Computed values

formula & method & remark & adsorption energy at the step foot, relative to the free atom (negative = bound) [eV] \\
\hline
single Ta atom adsorbed at an A-type, square-microfaceted step of Hf(0001) & PBEsol & the same calculation in r2SCAN+rVV10 missed its lab check on metal adatoms; functionals disagree on its spin & -7.564 \\
Sn monomer at a close-packed step on Ir(100) & PBEsol & the same calculation in r2SCAN+rVV10 missed its lab check on metal adatoms & -6.149 \\
Sb monomer at a close-packed step on Rh(100) & PBEsol & not checked against measurements & -6.012 \\
one adsorbed Al atom at an A-type step (square microfacet) of Al(111) with an alternating Al–Cu step edge & r2SCAN+rVV10 & this method missed its lab check on metal adatoms; the added element's arrangement is assumed & -3.628 \\
Re/Re(0001), single adatom at a B-type step & PBEsol & the same calculation in r2SCAN+rVV10 missed its lab check on metal adatoms & -7.897 \\
Ir monomer at a close-packed step on Au(100) & RPBE & the same calculation in r2SCAN+rVV10 missed its lab check on metal adatoms; the adatom is metastable, as it's lower once it enters or rearranges the surface; functionals disagree on its spin & -3.907 \\